PBE+D3(BJ) predicts that Ta2SSe3 (space group P3m1, No. 156) (remark: doubtful) has a density of states within about 0.4 eV of the Fermi level of 0.637 states/eV per atom.

DFT (PBE) predicts that Hf substituting for Ta in ZrTaC2 (space group R-3m) (1 in 7) has a density of states within about 0.4 eV of the Fermi level of 0.261 states/eV per atom.

DFT (r2SCAN) gives Co substituting for Li in InLiO (space group P4/mmm) (25% Co) (remark: doubtful) a density of states within about 0.4 eV of the Fermi level of 0.315 states/eV per atom and a spin polarisation near the Fermi level of -49.72 %.

DFT (PBEsol) gives neutral O at an interstitial site in NbZrCN (space group P4/mmm, No. 123) (32-site supercell) a density of states within about 0.4 eV of the Fermi level of 0.346 states/eV per atom.

DFT (r2SCAN) gives W-site Zr in Mo2W (space group P-3m1, No. 164) (11.1% Zr-doped) a density of states within about 0.4 eV of the Fermi level of 0.526 states/eV per atom.

DFT (PBE) gives the neutral La vacancy in NiLaBN (space group P4/nmm, No. 129) (32-site supercell) a density of states within about 0.4 eV of the Fermi level of 0.367 states/eV per atom.

AM05 gives Si3C (space group P-4m2, No. 115) (at a (001) biaxial strain of +1.2%) a density of states within about 0.4 eV of the Fermi level of 0.141 states/eV per atom.

DFT (PBEsol) gives a neutral Ge-on-Si antisite (site 1 of 2) in SnSiGe2 (space group R3m) (32-atom cell) a density of states within about 0.4 eV of the Fermi level of 0.071 states/eV per atom.

DFT (PBE) gives SnGe2Si2 (space group R3m) a density of states within about 0.4 eV of the Fermi level of 0.073 states/eV per atom.

DFT-LDA gives Ag-site Pb (next to 1 Ag and 6 In) in In4Ag3Sb (space group Pm, No. 6) (16.7% Pb-doped) a density of states within about 0.4 eV of the Fermi level of 0.384 states/eV per atom.

GFN1-xTB (tight binding) predicts that a neutral Si-on-Ge antisite (next to 1 Ge and 3 Si) in Ge3Si3C2 (space group P3m1) (32-atom cell) has a density of states within about 0.4 eV of the Fermi level of 0.194 states/eV per atom.

PW91 gives Hf2Ta3C5 (space group Cm, No. 8) a density of states within about 0.4 eV of the Fermi level of 0.591 states/eV per atom.

DFT (r2SCAN) gives a neutral C vacancy (site 3 of 4) in Si5C4Ge (space group Cm) (30-atom cell) a density of states within about 0.4 eV of the Fermi level of 0.096 states/eV per atom.

PBEsol+D3(BJ) gives Sn4S2TeSe5 (space group Pm) a density of states within about 0.4 eV of the Fermi level of 0.168 states/eV per atom.

DFT (PBE) gives Si-site Ge (next to 1 Mo, 6 Si, 4 Ti and 1 W) in MoWTi2Si4 (space group Pmm2, No. 25) (with 12.5% germanium and +1.5% equibiaxial strain parallel to (001) in the ordered crystal's frame) a density of states within about 0.4 eV of the Fermi level of 0.441 states/eV per atom.

DFT (PBEsol) predicts that the neutral Fe vacancy (next to 4 As, 4 Fe and 1 Sb) in Fe4SbAs (space group P4mm, No. 99) (24-site supercell) has a density of states within about 0.4 eV of the Fermi level of 1.019 states/eV per atom, a spin polarisation near the Fermi level of -32.46 % and a largest spin moment on one atom of 2.432 μB.

DFT (r2SCAN) gives GaInSb2 (space group Cm, No. 8) (+2% biaxial strain in the (11-20) plane ({110} of the parent cubic lattice)) a density of states within about 0.4 eV of the Fermi level of 0.029 states/eV per atom.

DFT-LDA gives ThCr2Si2-type Ru2BaAs2 (space group I4/mmm, No. 139) a density of states within about 0.4 eV of the Fermi level of 0.414 states/eV per atom.

DFT (r2SCAN) gives RuB2 (space group Pmmn) a density of states within about 0.4 eV of the Fermi level of 0.228 states/eV per atom.

DFT (PBE) predicts that neutral antisite Al on the Cu sublattice in CuAl2 (space group P-3m1, No. 164) (27-site supercell) has a density of states within about 0.4 eV of the Fermi level of 0.263 states/eV per atom.

PBE+D3(BJ) gives Sn-site Ga in SnTiS4 (space group P2/m, No. 10) (1 in every 4 substituted) a density of states within about 0.4 eV of the Fermi level of 0.237 states/eV per atom.

LAK predicts that PtPdGeSi (space group Pm, No. 6) has a density of states within about 0.4 eV of the Fermi level of 0.237 states/eV per atom.

BLYP predicts that RuZrSr2O6 (space group I4/m, No. 87) has a density of states within about 0.4 eV of the Fermi level of 0.310 states/eV per atom, a spin polarisation near the Fermi level of -78.40 % and a largest spin moment on one atom of 1.349 μB.

DFT (r2SCAN) gives the neutral Rh vacancy in CuAl2-type RhZr2 (24-site supercell) a density of states within about 0.4 eV of the Fermi level of 1.244 states/eV per atom.

DFT (PBEsol) predicts that a neutral Pd-on-Ru antisite in Pd3Ru (space group P63/mmc) (24-atom cell) has a density of states within about 0.4 eV of the Fermi level of 1.508 states/eV per atom, a spin polarisation near the Fermi level of 1.51 %, a net spin moment of the cell of 7.43 μB and a largest spin moment on one atom of 1.086 μB.

DFT (PBEsol) gives W-site Bi (next to 2 Ta and 6 W) in MoW3Ta2 (space group Cmm2, No. 35) (16.7% Bi-doped) a density of states within about 0.4 eV of the Fermi level of 0.655 states/eV per atom.

DFT-LDA gives Hf-site vanadium in rock-salt HfN (space group Fm-3m, No. 225) (1 in every 16 substituted) a density of states within about 0.4 eV of the Fermi level of 0.300 states/eV per atom.

DFT (PBEsol) predicts that neutral B at an interstitial site in Al12W (space group Im-3, No. 204) (26-site supercell) has a density of states within about 0.4 eV of the Fermi level of 0.297 states/eV per atom.

DFT (PBE) predicts that the neutral Al vacancy (site 2 of 5) in Al10MoW (space group P312, No. 149) (36-site supercell) has a density of states within about 0.4 eV of the Fermi level of 0.281 states/eV per atom.

DFT (PBEsol) predicts that a neutral Si vacancy (site 2 of 3) in SiC (space group C2) (30-atom cell) has a density of states within about 0.4 eV of the Fermi level of 0.134 states/eV per atom.

r²SCAN+D4 predicts that ZnAu2SiO4 (space group P-3m1, No. 164) (remark: doubtful) has a density of states within about 0.4 eV of the Fermi level of 0.529 states/eV per atom.

PBE+D3(BJ) gives SnWS4 (space group Pmma, No. 51) a density of states within about 0.4 eV of the Fermi level of 0.321 states/eV per atom.